Simulation summary

(110) C2 Co1 La1 surface (No. 9), outermost layer a half-occupied layer of La, subsurface La and C by r2SCAN => work function 2.52 eV
Ni3In (P63/mmc), dilute Si solute by r2SCAN (remark: it replaces In; with a chemical potential of -0.44 eV for the replaced atom) => heat of solution from its element -1.39 eV
(001) Al1 Ga1 O4 Zn1 surface (No. 74), outermost layer a half-occupied layer of Zn, subsurface 2 O and, on the other side, outermost layer a half-occupied layer of Zn, subsurface Al<sub>2</sub>O<sub>4</sub> by r2SCAN => mean surface energy 1.53 J/m², filled surface states above valence top 0.51 eV, empty surface states below conduction bottom 0.32 eV, mean tensile surface stress averaged over directions 0.8 N/m
petedunnite (CaZnSi<sub>2</sub>O<sub>6</sub>) (No. 15), Zn-site Li (Li<sub>Zn</sub>) by DD-RSH-CAM (remark: further charges may be stable) => transition level above valence band (0/-1) 2.39 eV, transition level below conduction band (0/-1) 5.93 eV
Ag1 As3 K2 Se6 (No. 14), Ag-site Sr (Sr<sub>Ag</sub>) by r2SCAN+rVV10 with HSE06 band edges (remark: further charges may be stable) => transition level above valence band (+1/-1) 1.37 eV, transition level below conduction band (+1/-1) 0.77 eV
gallium sesquioxide (No. 12), diffusion of interstitial S, β-phase, 2+ charge state by r2SCAN => migration barrier (along [0 1 0]) 0.85 eV, upper bound on the migration barrier (within the (0 0 1) plane) 2.06 eV, upper bound on the migration barrier (in all three dimensions) 2.09 eV
Nb<sub>0.5</sub>Ta<sub>0.5</sub>As (No. 109), disordered solid solution by r2SCAN => volume 17.5 Å³/atom
(10-1) Ge2 S1 Te1 surface (No. 11), outermost layer Te, subsurface Ge, from the bulk band edges by r2SCAN => electron affinity 4.00 eV
Cd1 Ge1 O5 Pt1 (No. 15), Pt vacancy (V<sub>Pt</sub>), host decomposition products as atomic reservoirs by r2SCAN with HSE06 band edges (remark: further charges may be stable) => formation energy with Fermi level at valence band top (charge -2) 5.01 eV, formation energy with Fermi level at valence band top (charge -4) 7.65 eV
BaRhN (P42/mmc), (001) surface, ending in half a plane of Ba over RhN by r2SCAN => outer atoms move out from slab middle (Ba) -0.35 Å
Mg2SnGeP4 (I-4), P vacancy by DD-RSH-CAM => transition level above valence band (0/-1) 1.37 eV, transition level below conduction band (0/-1) 1.04 eV
(01-12) Ca2 O16 Zr7 surface (No. 148), outermost layer O, subsurface O, O, Zr and Ca, from the bulk band edges by HSE06 => ionization potential 8.12 eV
(001) C1 Nb3 Si1 surface (No. 63), outermost layer Nb, subsurface C and, on the other side, outermost layer NbSi, subsurface Nb by r2SCAN => mean surface energy 2.60 J/m², mean tensile surface stress averaged over directions 2.8 N/m
yttrium cyanamide (No. 12), Y vacancy (V<sub>Y</sub>), host decomposition products as atomic reservoirs by r2SCAN with HSE06 band edges (remark: further charges may be stable) => formation energy with Fermi level in mid gap 5.88 eV
Cd3 Hg1 Te4 (No. 115) by r2SCAN+rVV10 => calculated band gap 0.71 eV [measured: Cd0.75Hg0.25Te (alloy, F-43m): optical gap 1.03 eV (film, electrodeposited, annealed at 300 C, optical absorption)]
Cs3AsS4 (Pnma), As vacancy by r2SCAN+rVV10 with HSE06 band edges => zero phonon line (hole capture at charge -1) 2.18 eV, relaxation energy (hole capture at charge -1) 0.60 eV, emission peak if radiative (hole capture at charge -1) 1.58 eV, emission width at 300 K (hole capture at charge -1) 0.43 eV
(113) Bi2 In1 Mg9 surface (No. 123), outermost layer Bi2 In1 Mg9, subsurface Bi2 In1 Mg9 by r2SCAN => surface energy 0.51 J/m2
diamond (carbon), Be–Sn complex (Be<sub>C</sub>–Sn<sub>C</sub>) by HSE06 => binding energy (positive if they attract) (Be_C(+1) + Sn_C(0) → Be_C–Sn_C(+1)) 6.06 eV, binding energy (positive if they attract) (Be_C(0) + Sn_C(0) → Be_C–Sn_C(0)) 5.70 eV, binding energy (positive if they attract) (Be_C(-1) + Sn_C(0) → Be_C–Sn_C(-1)) 1.88 eV, binding energy (positive if they attract) (Be_C(-2) + Sn_C(0) → Be_C–Sn_C(-2)) -1.15 eV
(10-10) Ga1 In1 O5 Zn2 surface (No. 194), outermost layer Zn<sub>2</sub>O<sub>3</sub>, subsurface In<sub>2</sub>Ga<sub>2</sub>O<sub>4</sub> by r2SCAN => filled surface states above valence top 0.14 eV, tensile surface stress averaged over directions 0.9 N/m
(013) Au2 Ba1 P4 surface (No. 70), outermost layer P, subsurface P and BaAu<sub>2</sub> by r2SCAN => work function 4.28 eV
(110) In1 Rb1 S2 surface (No. 15), outermost layer 2 S, subsurface In, from the bulk band edges by r2SCAN+rVV10 => ionization potential 5.69 eV
Cd3BeTe4 (I-42m), (110) surface, ending in Te over 2 Cd, from the bulk band edges by r2SCAN+rVV10 => electron affinity 3.78 eV
Ag3PS4 (Pmn21), Ni on Ag's site, site 4b at 0.22 0.3 0.45 by r2SCAN with HSE06 band edges => unpaired electrons (charge +1) 2, unpaired electrons (charge 0) 1, unpaired electrons (charge -1) 0.00
Al1 Ga2 Sb3 (No. 119), Al vacancy (V<sub>Al</sub>), at the chemical potential limit most favorable to the defect by r2SCAN+rVV10 with HSE06 band edges => formation energy with Fermi level at valence band top (charge -2) 2.75 eV, formation energy with Fermi level at valence band top (charge -3) 3.44 eV